{"formula": "Si(100)-(2×1), with one OH and one H on each dimer, and every OH on the same side of the row", "case": "reaction O-H* + O-AlCl2* → (O)2AlCl* + HCl (later ligand exchange; following O-H* + AlCl3 → O-AlCl2* + HCl; the grafted Al is bonded to one O and one OH of the surface), 1.18 nm² cell", "xc": "RPBE//r²SCAN+rVV10", "remark": "r2SCAN+rVV10 missed its lab check on barriers", "activation barrier [eV]": 0.99, "reverse barrier (from the adsorbed products) [eV]": 0.10, "overall barrier (largest rise from any state to a later one, desorption included) [eV]": 1.07}